transition-state theory on rev-vdW-DF2//r2SCAN+rVV10 gives the reaction GaCl3(g) + H* → GaCl2* + HCl(g) (exchange with a surface group; the two bonds swap partners) at a surface Si atom on H-covered Si(001)-2×1 (2.36 nm² cell) (remark: not checked against measurements) a log10 of the rate in s⁻¹ per unoccupied site for gas-phase reactant at 1 Torr crossing the barrier at 400 °C of -1.9, a log10 of the rate in s⁻¹ per unoccupied site for gas-phase reactant at 1 Torr crossing the barrier at 600 °C of -0.8, a log10 of the rate in s⁻¹ per unoccupied site for gas-phase reactant at 1 Torr crossing the barrier at 800 °C of -0.2, a log10 of the rate in s⁻¹ per unoccupied site for gas-phase reactant at 1 Torr crossing the barrier at 1000 °C of 0.3, a log₁₀ of the first-order rate constant for reaction from the adsorbed state, in s⁻¹, at 400 °C of 5.1 and a log₁₀ of the first-order rate constant for reaction from the adsorbed state, in s⁻¹, at 600 °C of 7.0.